First-principles data

tetragonal Ba2 F2 Fe1 O2 (I4/mmm) by DFT-r2SCAN → length of lattice vector a 4.017 Å, unit-cell edge length c 14.16 Å, density ρ 5.820 g cm⁻³, mean distance to the closest neighbouring atom 2.361 Å, mean interatomic distance between iron and its 4 nearest neighbouring atoms 2.009 Å
MgSc2InN (P4/mmm) by DFT-r2SCAN → length of lattice vector a 4.451 Å, unit-cell edge length c 4.347 Å